When Al1 S3 Si1 (C2/m) is calculated with r2SCAN+rVV10, the formation energy is -0.9 eV per atom.